First-principles data

formula; symmetry; system; theory; remark; formation energy (charge +1, Fermi level at VBM) [eV]; formation energy (charge 0, Fermi level at VBM) [eV]; formation energy (charge -1, Fermi level at VBM) [eV]; defect formation energy at mid-gap [eV]
zinc-blende AlP; F-43m; Ti on Al's site, in the growth that favours it most, with chemical potentials relative to the elements of -1.31 eV for Ti and -0.16 eV for Al; r2SCAN with HSE06 band edges; not checked against measurements; 0.71; 2.03; 4.22; 1.85